First-principles data

crystal & space group & system & functional & result \\
\hline
Ba2Sr8Mg & C2/m & (100) surface, 8.3 Å film & DFT (r2SCAN) & work function 2.42 eV \\
TaTi₃Ge₂Si₆ & C222, #21 & - & hybrid DFT (HSE06) & density of states N(E) averaged over approximately E_F ± 0.4 eV 0.211 states/eV per atom \\